First-principles data

Within r²SCAN, Al4Ag5Ba2Ge (space group Amm2) is found to have a nearest neighbours (Ag–Al) of 2.62 Å, a nearest neighbours (Al–Ge) of 2.76 Å and a nearest neighbours (Ba–Ag) of 3.42 Å.

Zn16AgSc2 (space group R3m) was studied in r²SCAN, where its nearest neighbours (Zn–Zn) equals 2.47 Å, its nearest neighbours (Ag–Zn) equals 2.66 Å and its nearest neighbours (Sc–Zn) equals 2.93 Å.

Within r2SCAN+rVV10, NbTa3Te8 (space group R-3m) is found to have a nearest neighbours (Ta–Te) of 2.79 Å and a nearest neighbours (Nb–Te) of 2.80 Å.

CuNiHf4As2 (space group Pm) was studied in r²SCAN, where its nearest neighbours (Ni–As) equals 2.39 Å, its nearest neighbours (Cu–As) equals 2.41 Å, its nearest neighbours (Hf–Ni) equals 2.67 Å and its nearest neighbours (Hf–Cu) equals 2.71 Å.